With r2SCAN+rVV10, we obtain for aluminum phosphide (111)B with a hexagonal cobalt(0001) overlayer, fit 2 a minimum interfacial distance of 2.19 Å and an interfacial dipole shift of -0.906 eV. With r2SCAN+rVV10, we obtain for calcium dialuminate (100) with an ErMg(111) overlayer a minimum interfacial distance of 2.11 Å and an interfacial dipole shift of 0.684 eV.